According to DFT-r2SCAN, a Ge atom occupying a Ga lattice site (Ge_Ga) (14-fold site) in tetragonal Ti4NbGa3 [I4/mmm] (on 1 of 12 sublattice sites) has an a-axis lattice constant of 4.428 Å, a lattice parameter c of 13.02 Å, an average bond length at the dopant site (14 nearest neighbors) of 2.931 Å and a volume change per atom of 0.030 %.
At the HSE06+D3(BJ) level, a sheet of In4S3Se3 [Pm] (2 layers) (remark: doubtful: the gap is so narrow that the bands may be crossed or inverted) shows a calculated E_g of 0.1 eV.
According to DFT-r2SCAN, the (10-10) surface plane of hexagonal La3Pt2CuIn3 [P-62m] (film 6.7 angstroms in thickness) has a work function of 2.6 eV.
According to DFT-r2SCAN, CaMg5La2 [C2/m] has an a-axis lattice constant of 7.262 Å, a cell length b of 7.262 Å and a lattice parameter c of 9.475 Å.